First-principles data

| compound | space group | case | functional | remark | result |
|---|---|---|---|---|---|
| Y₅In₃ | No. 15 | zirconium at the yttrium position (6-fold site), 1/20 substitution | WC | doubtful: the average over energy may be far from the value at the Fermi level itself, and can even change the other way | D(E) averaged from about 0.4 eV below to about 0.4 eV above EF 1.028 states/eV per atom |
| CuIrGeS4 | Imma | neutral Ir-on-Ge antisite, 28-atom cell | r2SCAN | - | mean radial displacement of the defect's first coordination shell (positive outward) -0.051 Å; max. displacement of host atoms 0.069 Å |